crystal  system  method  remark  result
amorphous gallium zinc oxide with an atomic Ga:Zn ratio of 1:5  Zn atom (bonded to 4 O; 3.36 Å from the defect) at interstitial H (charge -1; as H on metal; nearest metals Zn at 1.6 Å, Zn at 1.8 Å, Zn at 1.9 Å, Zn at 3.3 Å and Zn at 3.4 Å)  HSE06 on r2SCAN geometries  such values missed their lab check; a learned potential made the glass; usually not the lowest form at this charge  quadrupole coupling C_Q of ⁶⁷Zn -7.7 MHz
amorphous InGaZnO4  Zn atom (bonded to 4 O; 3.69 Å from the defect) at an O vacancy (charge +2; the missing O was bonded to 1 Ga and 2 Zn; nearest metals Zn at 1.9 Å, Ga at 2.1 Å, Zn at 2.6 Å, Zn at 2.8 Å and Zn at 3.3 Å)  r2SCAN  such values missed their lab check; a learned potential made the glass  quadrupole coupling C_Q of ⁶⁷Zn 36.5 MHz; field-gradient asymmetry η 0.42
amorphous In-Zn oxide (In:Zn = 1:3)  Zn atom (bonded to 4 O; 3.15 Å from the defect) at interstitial H (charge -1; as a hydroxyl; nearest metals Zn at 2.3 Å, Zn at 2.5 Å, Zn at 2.6 Å, In at 2.7 Å and Zn at 3.0 Å)  HSE06 on r2SCAN geometries  such values missed their lab check; a learned potential made the glass; it may ionize in a larger cell; metals trap two of the electrons, and in HSE06 such forms are almost never as stable as charge +1  quadrupole coupling C_Q of ⁶⁷Zn 15.2 MHz